Calculated properties

compound & space group & theory & result \\
\hline
Li2MnS3 & C2/m & r2SCAN & NN Mn–S separation 2.34 Å; NN Li–S separation 2.46 Å \\
Ba2CaCuGa2F14 & #15 & r2SCAN+U & NN Ga–F separation 1.86 Å; NN Cu–F separation 1.87 Å; NN Ca–F separation 2.26 Å; NN Ba–F separation 2.68 Å \\